We ran r2SCAN on H at an interstitial site (Hᵢ) in tetragonal Mo₂Si (I4/mcm) and found that its single-atom hydrogen binding energy in the host is 0.09 eV, its relaxation volume Ω_rel of an interstitial hydrogen atom is 2.4 Å3 and its net spin moment change of the simulation cell after inserting one hydrogen atom is 0.00 Bohr magnetons.